{"formula": "AlNi2Ge", "sg": "P4/mmm, tetragonal", "xc": "DFT-PBEsol", "V/N [Å^3/atom]": 11.9}